DFT results

| formula | system | method | remark | result |
|---|---|---|---|---|
| adsorbate cyclo[C(CH2CH3)(SiI3)CHCHCHCH] on a CoSi2(110) slab with Co and Si both in the terminating layer | - | optB88-vdW//rev-vdW-DF2 | the same calculation in rev-vdW-DF2 missed its lab check on binding energies | adsorption Gibbs free energy ΔG_ads(T, p) at T = 200 °C and p = 10 Pa, harmonic approximation 0.13 eV; adsorption Gibbs free energy ΔG_ads(T, p) at T = 300 °C and p = 10 Pa, harmonic approximation 0.43 eV; adsorption Gibbs free energy ΔG_ads(T, p) at T = 400 °C and p = 10 Pa, harmonic approximation 0.72 eV |
| SiH3CH3 adsorbed on Mo/Si-terminated tetragonal MoSi2(110) | - | RPBE//rev-vdW-DF2 | the same calculation in rev-vdW-DF2 missed its lab check on binding energies | adsorption Gibbs free energy ΔG_ads(T, p) at T = 200 °C and p = 10 Pa, harmonic approximation 0.59 eV; adsorption Gibbs free energy ΔG_ads(T, p) at T = 300 °C and p = 10 Pa, harmonic approximation 0.83 eV; adsorption Gibbs free energy ΔG_ads(T, p) at T = 400 °C and p = 10 Pa, harmonic approximation 1.06 eV |
| CO adspecies on the Al termination of NiAl(100) | - | RPBE//rev-vdW-DF2 | the same calculation in rev-vdW-DF2 missed its lab check on binding energies | adsorption Gibbs free energy ΔG_ads(T, p) at T = 200 °C and p = 10 Pa, harmonic approximation 0.13 eV; adsorption Gibbs free energy ΔG_ads(T, p) at T = 300 °C and p = 10 Pa, harmonic approximation 0.39 eV; adsorption Gibbs free energy ΔG_ads(T, p) at T = 400 °C and p = 10 Pa, harmonic approximation 0.65 eV |
| Ir(100) with adsorbed CF3CHO | - | rev-vdW-DF2 | this method missed its lab check on binding energies | adsorption Gibbs free energy ΔG_ads(T, p) at T = 200 °C and p = 10 Pa, harmonic approximation -0.06 eV; adsorption Gibbs free energy ΔG_ads(T, p) at T = 300 °C and p = 10 Pa, harmonic approximation 0.23 eV; adsorption Gibbs free energy ΔG_ads(T, p) at T = 400 °C and p = 10 Pa, harmonic approximation 0.52 eV |
| Al(C2H5)Br2 adsorbed on the ZrAl3(110) surface, D0₂₃ structure, Al-terminated | - | optB88-vdW//rev-vdW-DF2 | the same calculation in rev-vdW-DF2 missed its lab check on binding energies | adsorption Gibbs free energy ΔG_ads(T, p) at T = 200 °C and p = 10 Pa, harmonic approximation -0.71 eV; adsorption Gibbs free energy ΔG_ads(T, p) at T = 300 °C and p = 10 Pa, harmonic approximation -0.44 eV; adsorption Gibbs free energy ΔG_ads(T, p) at T = 400 °C and p = 10 Pa, harmonic approximation -0.16 eV |
| SiCl2F2 adsorbed on the (010) surface of NiSi with mixed Ni/Si termination (lattice parameters b < a < c) | - | r2SCAN+rVV10//rev-vdW-DF2 | the same calculation in rev-vdW-DF2 missed its lab check on binding energies | adsorption Gibbs free energy ΔG_ads(T, p) at T = 200 °C and p = 10 Pa, harmonic approximation 0.82 eV; adsorption Gibbs free energy ΔG_ads(T, p) at T = 300 °C and p = 10 Pa, harmonic approximation 1.05 eV; adsorption Gibbs free energy ΔG_ads(T, p) at T = 400 °C and p = 10 Pa, harmonic approximation 1.29 eV |
| AlCpCl2 adsorbed on Al-terminated Ni2Al3(10-11) | - | optB88-vdW//rev-vdW-DF2 | the same calculation in rev-vdW-DF2 missed its lab check on binding energies | adsorption Gibbs free energy ΔG_ads(T, p) at T = 200 °C and p = 10 Pa, harmonic approximation -1.32 eV; adsorption Gibbs free energy ΔG_ads(T, p) at T = 300 °C and p = 10 Pa, harmonic approximation -1.07 eV; adsorption Gibbs free energy ΔG_ads(T, p) at T = 400 °C and p = 10 Pa, harmonic approximation -0.82 eV |
| Al(N(CH3)2)2(Me-amd)/IrAl(110) (Al/Ir-terminated) | Me-amd: N,N'-dimethylacetamidinate | optB88-vdW//rev-vdW-DF2 | the same calculation in rev-vdW-DF2 missed its lab check on binding energies | adsorption Gibbs free energy ΔG_ads(T, p) at T = 400 °C and p = 10 Pa, harmonic approximation -0.31 eV |
| SiI4 adsorbed on Si-terminated HfSi(210) (axes b < c < a) | - | optB88-vdW//rev-vdW-DF2 | the same calculation in rev-vdW-DF2 missed its lab check on binding energies; an adsorbate has partly split; a pose with a barely broken bond is lower; some starts fell apart, so it may be short-lived | adsorption Gibbs free energy ΔG_ads(T, p) at T = 200 °C and p = 10 Pa, harmonic approximation -2.23 eV; adsorption Gibbs free energy ΔG_ads(T, p) at T = 300 °C and p = 10 Pa, harmonic approximation -1.97 eV; adsorption Gibbs free energy ΔG_ads(T, p) at T = 400 °C and p = 10 Pa, harmonic approximation -1.73 eV |
| Ru(tmm)(CO)3 adsorbed on Al/Ru-terminated RuAl(110) | tmm: trimethylenemethane | r2SCAN+rVV10//rev-vdW-DF2 | the same calculation in rev-vdW-DF2 missed its lab check on binding energies; a pose with a barely broken bond is lower; some starts fell apart, so it may be short-lived; the slab's lower magnetic state isn't used | adsorption Gibbs free energy ΔG_ads(T, p) at T = 200 °C and p = 10 Pa, harmonic approximation -2.06 eV; adsorption Gibbs free energy ΔG_ads(T, p) at T = 300 °C and p = 10 Pa, harmonic approximation -1.75 eV; adsorption Gibbs free energy ΔG_ads(T, p) at T = 400 °C and p = 10 Pa, harmonic approximation -1.44 eV |
| AlF3 adsorbed on Pt(111) | - | optB88-vdW//rev-vdW-DF2 | the same calculation in rev-vdW-DF2 missed its lab check on binding energies | adsorption Gibbs free energy ΔG_ads(T, p) at T = 200 °C and p = 10 Pa, harmonic approximation 0.09 eV; adsorption Gibbs free energy ΔG_ads(T, p) at T = 300 °C and p = 10 Pa, harmonic approximation 0.32 eV; adsorption Gibbs free energy ΔG_ads(T, p) at T = 400 °C and p = 10 Pa, harmonic approximation 0.54 eV |
| CH2CCH2 adsorbed on Hf/N-terminated HfN(100) | - | rev-vdW-DF2 | this method missed its lab check on binding energies | adsorption Gibbs free energy ΔG_ads(T, p) at T = 200 °C and p = 10 Pa, harmonic approximation -0.71 eV; adsorption Gibbs free energy ΔG_ads(T, p) at T = 300 °C and p = 10 Pa, harmonic approximation -0.45 eV; adsorption Gibbs free energy ΔG_ads(T, p) at T = 400 °C and p = 10 Pa, harmonic approximation -0.19 eV |
| cyclo[C(CH2)CHCHCHCH] on the Si-terminated ZrSi2 (021) facet (axis convention c < a < b) | - | RPBE//rev-vdW-DF2 | the same calculation in rev-vdW-DF2 missed its lab check on binding energies | adsorption Gibbs free energy ΔG_ads(T, p) at T = 200 °C and p = 10 Pa, harmonic approximation 0.28 eV; adsorption Gibbs free energy ΔG_ads(T, p) at T = 300 °C and p = 10 Pa, harmonic approximation 0.56 eV; adsorption Gibbs free energy ΔG_ads(T, p) at T = 400 °C and p = 10 Pa, harmonic approximation 0.84 eV |
| Al(N(CH3)2)2I adsorbed on Al/Cu-terminated η2-CuAl(001) (axes b < c < a) | - | r2SCAN+rVV10//rev-vdW-DF2 | the same calculation in rev-vdW-DF2 missed its lab check on binding energies | adsorption Gibbs free energy ΔG_ads(T, p) at T = 200 °C and p = 10 Pa, harmonic approximation -1.75 eV; adsorption Gibbs free energy ΔG_ads(T, p) at T = 300 °C and p = 10 Pa, harmonic approximation -1.42 eV; adsorption Gibbs free energy ΔG_ads(T, p) at T = 400 °C and p = 10 Pa, harmonic approximation -1.09 eV |
| SiH3I–ScSi(010) adsorption system (scandium/silicon surface termination, Miller indices in the c < a < b setting) | - | optB88-vdW//rev-vdW-DF2 | the same calculation in rev-vdW-DF2 missed its lab check on binding energies; a pose with a barely broken bond is lower; some starts fell apart, so it may be short-lived | adsorption Gibbs free energy ΔG_ads(T, p) at T = 200 °C and p = 10 Pa, harmonic approximation -0.74 eV; adsorption Gibbs free energy ΔG_ads(T, p) at T = 300 °C and p = 10 Pa, harmonic approximation -0.49 eV; adsorption Gibbs free energy ΔG_ads(T, p) at T = 400 °C and p = 10 Pa, harmonic approximation -0.25 eV |
| Ni(CH2CHCH2)2 adsorbed on Ni-terminated δ-Ni2Si(100) (axes b < a < c) | - | optB88-vdW//rev-vdW-DF2 | the same calculation in rev-vdW-DF2 missed its lab check on binding energies | adsorption Gibbs free energy ΔG_ads(T, p) at T = 200 °C and p = 10 Pa, harmonic approximation -1.56 eV; adsorption Gibbs free energy ΔG_ads(T, p) at T = 300 °C and p = 10 Pa, harmonic approximation -1.28 eV; adsorption Gibbs free energy ΔG_ads(T, p) at T = 400 °C and p = 10 Pa, harmonic approximation -0.99 eV |